Simulation summary

crystal, symmetry, measured, method, remark, result
scheelite-type potassium tetraoxorhenate(VII), -, -, DD-r²SCANH with spin-orbit coupling, -, calculated energy gap 7.75 eV
GdMgOsH₆, "F4̄3m, No. 216", -, r²SCAN, the magnetic order is undecided, net magnetic moment μ 0.00 Bohr magnetons per atom
TiBeB, "P6₃/mmc, No. 194", -, GGA-PBEsol, -, Allen–Dynes logarithmic average frequency 40.4 meV; λ⟨ω²⟩ 664 meV²
GaTeCl, Pnnm, GaTeCl (phase not stated): density 4.17 g/cm³, HSE06+D3, -, calculated direct band gap 3.18 eV; volumetric mass density 4.64 g cm⁻³; formation energy with respect to competing phases -45 meV per atom
MgZnGa, "P6̄m2, No. 187", -, r²SCAN, -, ΔEf -0.12 eV atom⁻¹
Li2AuTe2, P-3m1, -, r²SCAN+rVV10, the magnetic order is undecided, highest magnetic moment on any atom 0.16 μB; magnetisation μ0M 0.08 T; magnitude of the spin polarisation P at the Fermi energy 32 %; energy of the lowest non-ferromagnetic order relative to the ferromagnetic state 8 meV per magnetic atom
caustic soda (NaOH), "Imm2, No. 44", -, GW (G0W0 from r²SCAN), -, calculated energy gap 7.60 eV
K₄B₁₀O₁₅(OH)₄, "C2/c, No. 15", -, r²SCAN, -, volumetric mass density 2.34 g cm⁻³; formation energy with respect to competing phases -6 meV per atom; E_coh 5.82 eV atom⁻¹